Relaxed structures from a DFT study of these cases:
- Ga in place of one Si atom in the top plane of the Si/Ti-terminated Ti5Si3(0001) surface
- Ga in place of one Si atom 2.6 Å below the Si/Ti-terminated Ti5Si3(0001) surface
- Ga in place of one Si atom 5.1 Å below the Si/Ti-terminated Ti5Si3(0001) surface

They can include metastable forms, forms that only their symmetry keeps from distorting, and reference structures, such as a clean host or a free molecule. Many lattices were held, and may come from another functional. Learned potentials proposed many of the starting structures, and made any amorphous part.

A slab (1 Ga, 17 Si and 28 Ti atoms), relaxed in rev-vdW-DF2 with the first 16 atoms held:
46
Lattice="7.4436 0 0 -3.7218 6.4463 0 0 0 26.3" pbc="T T F"
Si 2.915 0 5.5
Ti 5.585 0 5.5
Ti 0.929 1.609 5.5
Si -1.458 2.524 5.5
Si 2.264 3.922 5.5
Ti -2.793 4.837 5.5
Ti 3.722 2.149 6.776
Ti 0 4.298 6.776
Ti 1.858 0 8.052
Si 4.529 0 8.052
Ti -0.929 1.609 8.052
Si 1.458 2.524 8.052
Si -2.264 3.922 8.052
Ti 2.793 4.837 8.052
Ti 3.722 2.149 9.328
Ti 0 4.298 9.328
Si 2.924 0 10.605
Ti 5.6 -0.001 10.6
Ti 0.922 1.597 10.6
Si -1.461 2.53 10.6
Si 2.26 3.915 10.605
Ti -2.799 4.848 10.607
Ti 3.724 2.15 11.874
Ti -0.002 4.296 11.874
Si 1.461 2.528 13.142
Si 0.802 6.445 13.142
Ti 1.853 0 13.166
Ti -0.925 1.602 13.152
Si -2.26 3.915 13.165
Ti 2.796 4.842 13.166
Ti 3.718 2.143 14.429
Ti 0.007 4.298 14.429
Ti 0.924 1.583 15.667
Si -1.467 2.541 15.684
Si 2.252 3.89 15.718
Ti -2.817 4.879 15.71
Si -0.773 6.441 15.718
Ti 1.89 6.438 15.667
Ti 3.773 2.172 17.145
Ti -0.046 4.265 17.145
Ti 1.882 0.022 18.09
Ti -0.89 1.543 18.056
Ti 2.763 4.828 18.089
Si 1.465 2.504 18.242
Si 0.821 6.43 18.242
Ga -2.263 3.92 18.504

A slab (1 Ga, 17 Si and 28 Ti atoms), relaxed in rev-vdW-DF2 with the first 16 atoms held:
46
Lattice="7.4436 0 0 -3.7218 6.4463 0 0 0 26.3" pbc="T T F"
Si 2.915 0 5.5
Ti 5.585 0 5.5
Ti 0.929 1.609 5.5
Si -1.458 2.524 5.5
Si 2.264 3.922 5.5
Ti -2.793 4.837 5.5
Ti 3.722 2.149 6.776
Ti 0 4.298 6.776
Ti 1.858 0 8.052
Si 4.529 0 8.052
Ti -0.929 1.609 8.052
Si 1.458 2.524 8.052
Si -2.264 3.922 8.052
Ti 2.793 4.837 8.052
Ti 3.722 2.149 9.328
Ti 0 4.298 9.328
Si 2.921 0 10.592
Ti 5.599 0 10.606
Ti 0.921 1.598 10.601
Si 5.981 2.531 10.604
Si 2.259 3.916 10.604
Ti 4.643 4.848 10.601
Ti 3.72 2.146 11.874
Ti -0.002 4.3 11.874
Ti 1.832 0 13.122
Si 4.513 0 13.172
Ti 6.51 1.603 13.161
Si 1.458 2.522 13.157
Si -2.264 3.924 13.157
Ti 2.789 4.843 13.162
Ti 3.721 2.169 14.426
Ti 0 4.277 14.426
Ga 2.948 0 15.712
Ti 5.639 -0.001 15.696
Ti 0.889 1.6 15.71
Si 5.957 2.551 15.708
Si 2.235 3.894 15.709
Ti 4.611 4.846 15.711
Ti 3.727 2.18 17.186
Ti 0.004 4.265 17.186
Ti 1.883 -0.001 18.133
Ti 6.501 1.621 18.095
Ti 2.779 4.823 18.096
Si 1.438 2.478 18.314
Si -2.283 3.968 18.316
Si 0.841 6.446 18.272

A slab (1 Ga, 17 Si and 28 Ti atoms), relaxed in rev-vdW-DF2 with the first 16 atoms held:
46
Lattice="7.4436 0 0 -3.7218 6.4463 0 0 0 26.3" pbc="T T F"
Si 2.915 0 5.5
Ti 5.585 0 5.5
Ti 0.929 1.609 5.5
Si -1.458 2.524 5.5
Si 2.264 3.922 5.5
Ti -2.793 4.837 5.5
Ti 3.722 2.149 6.776
Ti 0 4.298 6.776
Ti 1.858 0 8.052
Si 4.529 0 8.052
Ti -0.929 1.609 8.052
Si 1.458 2.524 8.052
Si -2.264 3.922 8.052
Ti 2.793 4.837 8.052
Ti 3.722 2.149 9.328
Ti 0 4.298 9.328
Ti 5.597 0.003 10.6
Ti 0.921 1.6 10.6
Si -1.463 2.535 10.621
Si 2.267 3.919 10.606
Ti -2.807 4.862 10.577
Si -0.805 6.443 10.606
Ti 3.707 2.135 11.875
Ti 0.02 4.304 11.875
Ti 1.854 0.026 13.177
Si 4.518 0.007 13.162
Ti -0.907 1.572 13.168
Si 1.457 2.537 13.162
Ga -2.259 3.914 13.174
Ti 2.773 4.854 13.177
Ti 3.701 2.13 14.454
Ti 0.028 4.307 14.454
Ti 0.921 1.589 15.713
Si -1.471 2.55 15.691
Si 2.258 3.894 15.728
Si -0.778 6.438 15.728
Ti 1.887 6.444 15.713
Ti -2.81 4.868 15.761
Ti 3.739 2.156 17.182
Ti -0.013 4.288 17.182
Ti -0.937 1.625 18.088
Ti 2.779 4.803 18.116
Ti -1.825 6.442 18.116
Si 1.441 2.484 18.296
Si -2.284 3.959 18.344
Si 0.851 6.441 18.296
